Computed values

When a (100)-oriented ZnCrN₂ surface [Pna2₁, #33] (ZnCrN₂ termination above ZnCrN₂) is calculated with r²SCAN, the on-site magnetic moment μ of the outermost Cr atoms is 2.12 Bohr magnetons.
We ran r2SCAN+U on a (101̄0)-oriented calcite-type NiCO₃ surface (O termination above NiCO) and found that its on-site magnetic moment μ of the outermost Ni atoms is 1.65 Bohr magnetons.
When the (11-1) surface of TiVO4 [P21/c] (ending in O over TiVO2) is calculated with r2SCAN+U, the on-site magnetic moment μ of the outermost V atoms is 0.72 Bohr magnetons.
We ran r2SCAN+U on a (100)-oriented Ca₃Cr₃(PO₄)₄ surface [P1̄, #2] (Ca termination above O) and found that its on-site magnetic moment μ of the outermost Cr atoms is 3.06 Bohr magnetons.
When the (01-12) surface of Zr2Co3Ir [R-3m] (ending in half a plane of Co over Zr) is calculated with r²SCAN, the on-site magnetic moment μ of the outermost Co atoms is 1.81 Bohr magnetons.
We ran r2SCAN+U on the (010) surface of Na5MnO4 [Pmn21] (ending in 2 Na over Na) and found that its on-site magnetic moment μ of the outermost Mn atoms is 3.19 Bohr magnetons.
When the (100) surface of Y2Cu2O5 [Pna21] (ending in half a plane of O over Cu, Y, half a plane of O and O) is calculated with r²SCAN, the on-site magnetic moment μ of the outermost Cu atoms is 0.54 Bohr magnetons.
We ran r²SCAN on a (100)-oriented Cr₂As surface [P4/nmm, #129] (Cr₂As termination above Cr₂As) and found that its on-site magnetic moment μ of the outermost Cr atoms is 3.48 Bohr magnetons.
When a (101̄0)-oriented LiPdGaF₆ surface [P3̄1c, #163] (a half-occupied layer of Pd₂F₄ termination above LiGaF₄) is calculated with r²SCAN, the on-site magnetic moment μ of the outermost Pd atoms is 0.00 Bohr magnetons.
When a (101)-oriented D022 VPt₃ surface (a half-occupied layer of V termination above Pt) is calculated with r²SCAN, the on-site magnetic moment μ of the outermost V atoms is 1.70 Bohr magnetons.
When a (101̄1)-oriented ZrMn₆Ge₆ surface [P6/mmm, #191] (2 Ge termination above 3 Mn) is calculated with r²SCAN, the on-site magnetic moment μ of the outermost Mn atoms is 3.47 Bohr magnetons.
We ran r²SCAN on a (001)-oriented YFe₂B₂ surface [I4/mmm, #139] (a half-occupied layer of Y termination above B) and found that its on-site magnetic moment μ of the outermost Fe atoms is 1.57 Bohr magnetons.